Calculated properties

[r²SCAN] EuSc2O4 [Fd-3m]: average net Bader charge per Eu atom = 1.58 e, average net Bader charge per Sc atom = 2.07 e, average net Bader charge per O atom = -1.43 e
[r2SCAN+rVV10] C16H14OS [Pc, no. 7]: average net Bader charge per C atom = 0.01 e, average net Bader charge per H atom = 0.06 e, average net Bader charge per O atom = -1.17 e, average net Bader charge per S atom = 0.21 e
[r²SCAN] ErK3O7Si2 [P63/mcm, no. 193]: average net Bader charge per K atom = 0.85 e, average net Bader charge per Er atom = 2.26 e, average net Bader charge per Si atom = 3.31 e, average net Bader charge per O atom = -1.63 e
[r²SCAN] Ca3Sr11 [Immm, no. 71]: average net Bader charge per Sr atom = 0.23 e, average net Bader charge per Ca atom = -0.75 e